Simulation summary

| Crystal | Space group | System | Method | Remark | Result |
|---|---|---|---|---|---|
| Pd3Ag5Pt2Nb2 | Cm, #8 | - | r²SCAN | - | mean distance from Pd to its 12 nearest neighbours 2.855 Å; mean distance from Ag to its 12 nearest neighbours 2.858 Å |
| Cr7W | R-3m, #166 | neutral chromium vacancy (next to 7 Cr and 1 W), supercell of 32 atoms | r²SCAN | - | density of states within about 0.4 eV of the Fermi level 0.711 states/eV per atom |
| SnPbSr2O | P4/mmm, #123 | - | SevenNet-l3i5 (machine-learned potential) | - | formation energy -1.19 eV per atom |
| PtCo4Fe | P6/mmm, #191 | (10-10)-oriented surface, 6.9 Å slab | HSE | doubtful: it includes the strain energy of another functional's geometry | surface energy 1.76 J/m² |
| ScAuO3 | Cmmm | - | TASK | - | calculated widest gap near the Fermi level 1.040 eV; calculated gap between filled and empty levels 1.040 eV |
| Ti2MgC | P63/mmc, #194 | - | AM05 | doubtful: it includes the strain energy of another functional's geometry | formation energy -0.52 eV per atom |
| Al3ZnAg4Sr2 | P-4m2, #115 | - | HSE | - | density of states within about 0.4 eV of the Fermi level 0.468 states/eV per atom |
| FeCoNiAl | F-43m | Ru substituting for Co, 1 in 8 | LDA | doubtful: it includes the strain energy of another functional's geometry | substitution energy 0.30 eV |
| TaNb2C2 | R-3m | (11-20) surface, 7.8 Å film | HSEsol+SOC | - | calculated band gap 0.00 eV |
| Al2InB2As5 | Cm, #8 | - | GGA-PBEsol | - | volume 19.6 Å³ per atom |
| SrTe2 | I4/mcm, #140 | (100)-oriented surface, 3.5 Å slab | r2SCAN+SOC | doubtful: it includes the strain energy of another functional's geometry | surface energy 0.49 J/m² |
| PbCs2Cl2Br2 | I4/mmm, #139 | (100)-oriented surface, 8.4 Å slab | GGA-PBEsol | - | electron affinity 2.59 eV |
| InCaBr3 | - | thin (010)-oriented layer, t ≈ 14 Å, outermost In atoms replaced with Tl | LDA | - | electron affinity 3.03 eV |
| ZnLaMg | P-62m, #189 | - | MACE-MPA-0 (machine-learned potential) | - | elastic constant C44 34.87 GPa; Poisson's ratio (Hill average) 0.278; longitudinal speed of sound in a polycrystal 3.855 km/s; transverse speed of sound in a polycrystal 2.139 km/s; elastic Debye temperature 241.0 K |
| TiFe2Ga | Fm-3m | (110) surface, 8.1 Å film | GGA-PBEsol | doubtful | density of states within about 0.2 eV of the Fermi level 0.919 states/eV per atom; spin polarisation near the Fermi level -56.25 %; largest spin moment on one atom 1.696 μB |
| Nb3Se4 | P63/m, #176 | lutetium substitutional on niobium, 1/12 substitution | PET-OMat-S (machine-learned potential) | - | substitution energy -1.23 eV |
| Fe2MnC | P21/c, #14 | - | MACE-MPA-0 (machine-learned potential) | - | volume 9.0 Å³ per atom |
| MnGe (manganese monogermanide) | P6/mmm, #191 | (10-10)-oriented surface, 11.6 Å slab | r²SCAN | - | mean distance to the nearest neighbour 2.495 Å; distance between the film's outermost nuclei 10.15 Å; shortest distance between two atoms 2.454 Å |
| Y4Se3S | Pm-3m, #221 | neutral sulfur vacancy, supercell size: 32 atoms, reference: pure elements | MS1 | doubtful: it includes the strain energy of another functional's geometry | formation energy 4.02 eV |
| Sc6P2S3O | P-1 | Sb substituting for P, 1 in 6 | GGA-PBEsol | doubtful: the average over energy may be far from the value at the Fermi level itself, and can even change the other way | density of states within about 0.4 eV of the Fermi level 0.398 states/eV per atom |
| Pt3Sc4Ge | Pmm2, #25 | - | TM | doubtful: the cell isn't fully relaxed | calculated band gap 0.00 eV |
| GaScY | Pnma, #62 | (001)-oriented surface, 8.2 Å slab | r²SCAN | - | surface energy 1.19 J/m² |
| Hf8Si | I4/mmm, #139 | - | GGA-PBEsol | - | density of states within about 0.4 eV of the Fermi level 0.982 states/eV per atom |
| Sc9Al3O2 | P-3m1 | - | HISS | - | density of states within about 0.4 eV of the Fermi level 0.730 states/eV per atom |